Compound	Symmetry	Theory	DOS within ~0.4 eV of EF [states/eV per atom]
Ag1 Al4 Au3 Sr2	C222, No. 21	GGA-PBEsol	0.474